DFT results

Formula & Symmetry & Case & Method & Lattice constant a [Å] & b [Å] & Lattice parameter c [Å] & Crystallographic density Dx [g/cm³] & Nearest-neighbor distance averaged over all atoms [Å] & Minimum distance from H to its nearest neighbors [Å] \\
\hline
SnSr2H8 & C2/m & +1% biaxial strain parallel to (001) & HSE06 & 9.981 & 7.611 & 4.599 & 3.051 & 2.054 & 1.781 \\